Computed values

We ran HSE06 ΔSCF on an O atom (bonded to 1 Zr at 1.89 Å and 1 Hf at 1.94 Å with an angle of 124°; 5.1 Å from the defect's centre; 0.1 Å into the orthorhombic Hf0.5Zr0.5O2 from the interface) at an O vacancy (charge 0; 0.7 Å into the amorphous SiO2 from the interface) in a stack of orthorhombic Hf$_{0.5}$Zr$_{0.5}$O$_2$(100)/amorphous SiO$_2$ stack (remark: atoms' shifts narrowly missed their lab check; one small model of the interface; the alloy is an ordered stand-in; atoms move off their sites; not converged with the cell's size) and found that its core-level O 1s binding-energy shift (relative to the mean line inside the orthorhombic Hf0.5Zr0.5O2 without the defect) is -1.07 eV.
We ran r2SCAN ΔSCF on HSE06 geometries on an O atom (bonded to 3 Hf at 2.07 to 2.10 Å; 2.8 Å from the defect's centre; 3.2 Å into the monoclinic HfO2 from the interface) at an O vacancy with added 2 H (charge 0; 1.2 Å into the monoclinic HfO2 from the interface) in a stack of monoclinic-phase (001) HfO$_2$ on top of a-SiO$_2$ (remark: atoms' shifts narrowly missed their lab check; one small model of the interface) and found that its O 1s core-level shift (CLS) referenced to the same atom in the defect-free cell is -0.07 eV.
When an O atom (neighbours Zn at 2.01 Å (which has 5 O), In at 2.11 Å (5 O), In at 2.12 Å (5 O), Ga at 2.15 Å (5 O); 2.77 Å from the defect) at an O vacancy (charge +2; the missing O was bonded to 2 In and 1 Ga; nearest metals In at 2.3 Å, In at 2.3 Å, Ga at 2.4 Å, Zn at 2.6 Å and Zn at 3.4 Å) in amorphous In-Ga-Zn oxide (In:Ga:Zn = 4:2:3) is calculated with HSE06 ΔSCF on r2SCAN geometries (remark: not checked against measurements; a learned potential made the glass; without the cell's charged background, about 0.2 eV higher per unit of positive charge), the O 1s chemical shift in binding energy, referenced to the average of all O sites in the defect-free film is 0.30 eV.
When an O atom (neighbours In at 2.05 Å (which has 4 O), In at 2.05 Å (5 O), In at 2.07 Å (5 O)) in amorphous In-Ga-Zn oxide (In:Ga:Zn = 10:1:1) (defect-free, quenched sample 3) is calculated with LAK ΔSCF on r2SCAN geometries (remark: not checked against measurements; a learned potential made the glass), the O 1s chemical shift in binding energy, referenced to the average of all O sites in the defect-free film is 0.07 eV.